When triclinic Ca3Mn3N5 (P-1, #2) is calculated with r²SCAN shifted to the HSE06 gap, the long-wavelength refractive index is 3.31, the high-frequency dielectric constant ε∞ is 11.0, the index of refraction at 589 nm is 2.82, the long-wavelength Δn is 0.504, the optical birefringence at 589 nm is 1.664 and the direct absorption onset at α = 1 μm⁻¹ is 1.35 eV. We ran HSE06 on orthorhombic YAuSnTe3 (Pnma, #62) and found that its calculated E_gap is 1.08 eV. When hexagonal DyCo4B (P6/mmm, #191) is calculated with r²SCAN, the volume-normalised absorption cross-section of a small spherical particle in water over 400–700 nm is 15 μm²/μm³ and the volume-normalised absorption cross-section of a small spherical particle in water over 700–1350 nm is 4.1 μm²/μm³. When hexagonal NH4MgBr3 (P63, #173) is calculated with r²SCAN+rVV10 shifted to the HSE06 gap, the long-wavelength refractive index is 1.74, the high-frequency dielectric constant ε∞ is 3.03, the index of refraction at 589 nm is 1.77, the long-wavelength Δn is 0.022, the optical birefringence at 589 nm is 0.025 and the Abbe number is 38. We ran r²SCAN+rVV10 on monoclinic RbPuSnSe3 (P21/m, #11) and found that its electron DOS effective mass is 5.7 m₀, its effective conduction band density of states (300 K) is 3.4e+20 per cm³, its energy separation to the next conduction band of the same spin is 0.00 eV, its energy distance to the bottom of the conduction band of opposite spin is 0.12 eV, its hole eff. mass is 1.2 m₀ and its density of states effective mass of holes is 2.1 m₀. When cubic gadolinium arsenide (GdAs) (Fm-3m, #225) is calculated with r²SCAN+rVV10, the elastic stiffness C11 is 195 GPa, the elastic stiffness C12 is 22.9 GPa and the elastic stiffness C44 is 41.5 GPa. We ran r²SCAN + SOC on hexagonal LiBH4 (P63mc) and found that its bandgap (r2SCAN, SOC included) is 7.31 eV. We ran r²SCAN on BaSr2CaPt (P4/mmm) and found that its volume-normalised absorption cross-section of a small spherical particle in water over 400–700 nm is 38 μm²/μm³ and its volume-normalised absorption cross-section of a small spherical particle in water over 700–1350 nm is 9.5 μm²/μm³.